1. Zn4TeSe3 (R3m), V_Zn, site 3a at 0 0 0: r2SCAN+rVV10 with HSE06 band edges (remark: further charges may be stable) (1−/2−) defect level above the top of the valence band 0.71 eV, (1−/2−) defect level below the bottom of the conduction band 0.81 eV